revPBE run on rock-salt yttrium monoantimonide (001) surface [No. 225], film thickness 12.2 Å finished: work function φ = 3.8 eV
LAK run on ε-iron monosilicide (001) surface, film thickness 11.1 Å (remark: doubtful) finished: work function φ = 4.6 eV